Simulation summary

| Crystal | Case | Functional | Remark | log10(k_f/s⁻¹) at 300 °C starting from the adsorbed pre-reaction complex | log10(k_f/s⁻¹) at 400 °C starting from the adsorbed pre-reaction complex |
|---|---|---|---|---|---|
| (101) surface of α-cristobalite SiO2 with 4.9 Q³ silanols per nm² | reaction O-BEt2* + NH3 → O-BEt(NH2)* + C2H6 (co-reactant's ligand exchange; following O-H* + BEt3 → O-BEt2* + C2H6; the grafted B is bonded to one O of the surface), 1.63 nm² supercell | transition-state theory on HSE06-D3(BJ)//r2SCAN+rVV10 with a CCSD(T) cluster correction | r2SCAN+rVV10 missed its lab check on barriers | -2.7 | -0.5 |